crystal, symmetry, system, theory, remark, "biaxial σ_ideal (true stress, first peak) [GPa]", biaxial engineering strain at peak stress [%]
hexagonal ZnO, P6₃mc, "wurtzite structure, in biaxial tension in (11-20), equal strains in the plane, free along its normal", RPBE, not checked against measurements, 17.3, 11.4